First-principles data

We ran SevenNet-l3i5 (machine-learned potential) on WTi<sub>3</sub>S<sub>4</sub>Se<sub>4</sub> (R3m, #160) and found that its cell volume per atom is 21.0 Å^3/atom.
We ran GGA-PBEsol on Cr3Hf2Ta3C8 (P2/m) (+3% uniaxial strain along [001]) and found that its cell volume per atom is 10.5 Å^3/atom.